Calculated properties

- iodine replacing one host atom in the outermost plane of the ruthenium (10$\bar{1}$0) surface, I shifts off the site during geometry optimization: RPBE on rescaled rev-vdW-DF2 geometries (remark: the same calculation in rev-vdW-DF2 missed its lab check on pure metals; metastable, as the impurity lies lower away from the site) substitutional formation energy E$_f$ (μ_I from gaseous HI minus 1/2 H$_2$, μ_Ru from bulk solid Ru) -0.63 eV, segregation energy ΔE$_{seg}$ referenced to a like site 4.6 Å beneath the surface (negative values favour this site) -4.87 eV
- iodine replacing one host atom in the outermost plane of the rhodium (110) surface, I shifts off the site during geometry optimization: r²SCAN+rVV10 on rescaled rev-vdW-DF2 geometries (remark: the same calculation in rev-vdW-DF2 missed its lab check on pure metals; metastable, as the impurity lies lower away from the site) substitutional formation energy E$_f$ (μ_I from gaseous HI minus 1/2 H$_2$, μ_Rh from bulk solid Rh) -1.79 eV, segregation energy ΔE$_{seg}$ referenced to a like site 5.2 Å beneath the surface (negative values favour this site) -4.21 eV
- Al-terminated RuAl(100) with one Ru atom 1.3 Å below the surface replaced by Sn: r²SCAN+rVV10 on rescaled rev-vdW-DF2 geometries (remark: the same calculation in rev-vdW-DF2 missed its lab check on pure metals; metastable, as the impurity lies lower away from the site) energy change on replacing one ruthenium atom with tin (source: solid α-tin, sink: solid ruthenium) 2.59 eV, segregation energy ΔE$_{seg}$ referenced to a like site 4.3 Å beneath the surface (negative values favour this site) 1.48 eV
- B_Si defect 4.6 Å beneath the Si/Ti-terminated (131) surface of C54 TiSi$_2$, axis convention a < b < c: BEEF-vdW on rescaled rev-vdW-DF2 geometries (remark: the same calculation in rev-vdW-DF2 missed its lab check on pure metals) E$_{form}$(B_Si) with respect to BH$_3$(g) − 3/2 H$_2$(g) and solid Si 0.78 eV
- C in place of one Ta atom 0.8 Å below the Si-terminated TaSi2(10-12) surface, C relaxes off the site: r²SCAN+rVV10 on rescaled rev-vdW-DF2 geometries (remark: the same calculation in rev-vdW-DF2 missed its lab check on pure metals; metastable, as a structure with a displaced host atom lies over 1 eV lower) substitutional defect formation energy (μ_C from gaseous CH$_4$ minus 2 H$_2$, μ_Ta from bulk solid Ta) 5.40 eV
- single sulfur atom substituted into the copper lattice 2.1 Å beneath the (111) face: rev-vdW-DF2 (remark: this method missed its lab check on pure metals) formation energy of substitutional S on the Cu site relative to H$_2$S(g) − H$_2$(g) and Cu(s) 0.47 eV, segregation energy ΔE$_{seg}$ referenced to a like site 4.1 Å beneath the surface (negative values favour this site) -0.06 eV
- Cu in place of one Al atom 2.2 Å below the Al/Rh-terminated RhAl(110) surface: BEEF-vdW on rescaled rev-vdW-DF2 geometries (remark: the same calculation in rev-vdW-DF2 missed its lab check on pure metals; run without spin, though it may be magnetic) formation energy of substitutional Cu on the Al site (referenced to the elemental solids) 1.94 eV, segregation energy ΔE$_{seg}$ referenced to a like site 4.3 Å beneath the surface (negative values favour this site) 0.20 eV
- N in place of one Si atom 0.3 Å below the Ni/Si-terminated NiSi(111) surface, axes b < a < c, N relaxes off the site: RPBE on rescaled rev-vdW-DF2 geometries (remark: the same calculation in rev-vdW-DF2 missed its lab check on pure metals) E$_{form}$(N_Si) with respect to NH$_3$(g) − 3/2 H$_2$(g) and solid Si 1.93 eV, segregation energy ΔE$_{seg}$ referenced to a like site 4.9 Å beneath the surface (negative values favour this site) -2.17 eV
- O in place of one Al atom in the top plane of the Al/Sc-terminated Al3Sc(111) surface, O relaxes off the site: RPBE on rescaled rev-vdW-DF2 geometries (remark: the same calculation in rev-vdW-DF2 missed its lab check on pure metals; metastable, as a structure with a displaced host atom lies lower) formation energy of substitutional O on the Al site relative to H$_2$O(g) − H$_2$(g) and Al(s) -0.11 eV, segregation energy ΔE$_{seg}$ referenced to a like site 4.9 Å beneath the surface (negative values favour this site) -0.91 eV
- Ru_Ta substitutional defect in amorphous Ta$_{50}$Si$_{20}$N$_{30}$, averaged over sites: DFT (r2SCAN) (remark: not checked against measurements; a learned potential made the glass) substitutional formation energy referenced to bulk Ru and bulk Ta 0.84 eV
- C in place of one Mo atom in the top plane of the Mo(110) surface, C relaxes off the site: rev-vdW-DF2 (remark: this method missed its lab check on pure metals) substitutional defect formation energy (μ_C from gaseous CH$_4$ minus 2 H$_2$, μ_Mo from bulk solid Mo) 2.19 eV, segregation energy ΔE$_{seg}$ referenced to a like site 4.4 Å beneath the surface (negative values favour this site) -1.43 eV
- one aluminum atom incorporated on the molybdenum sublattice of tetragonal MoSi$_2$ at 1.1 Å below the silicon-terminated (112) face: r²SCAN+rVV10 on rescaled rev-vdW-DF2 geometries (remark: the same calculation in rev-vdW-DF2 missed its lab check on pure metals) formation energy of substitutional Al on the Mo site (referenced to the elemental solids) 2.83 eV, segregation energy ΔE$_{seg}$ referenced to a like site 5.0 Å beneath the surface (negative values favour this site) -0.31 eV
- Mo in place of one Si atom 0.4 Å below the Si-terminated ZrSi2(021) surface, axes c < a < b, Mo relaxes off the site: BEEF-vdW on rescaled rev-vdW-DF2 geometries (remark: the same calculation in rev-vdW-DF2 missed its lab check on pure metals; a host atom moved far off its site) formation energy of substitutional Mo on the Si site (referenced to the elemental solids) 1.60 eV, segregation energy ΔE$_{seg}$ referenced to a like site 5.3 Å beneath the surface (negative values favour this site) -1.06 eV
- I in place of one Si atom 3.1 Å below the Si-terminated PtSi(011) surface, axes b < a < c: BEEF-vdW on rescaled rev-vdW-DF2 geometries (remark: the same calculation in rev-vdW-DF2 missed its lab check on pure metals) substitutional formation energy E$_f$ (μ_I from gaseous HI minus 1/2 H$_2$, μ_Si from bulk solid Si) 3.71 eV, segregation energy ΔE$_{seg}$ referenced to a like site 5.1 Å beneath the surface (negative values favour this site) 0.08 eV
- Rh substituting for one Al atom at a depth of 4.2 Å in Al/Ni-terminated NiAl(110): rev-vdW-DF2 (remark: this method missed its lab check on pure metals) formation energy of substitutional Rh on the Al site (referenced to the elemental solids) 1.12 eV
- F_Ti in TiSi(210) (Si/Ti-terminated, site depth 5.1 Å), axes b < c < a, F relaxes off the site: rev-vdW-DF2 (remark: this method missed its lab check on pure metals) substitutional formation energy E$_f$ (μ_F from gaseous HF minus 1/2 H$_2$, μ_Ti from bulk solid Ti) 3.86 eV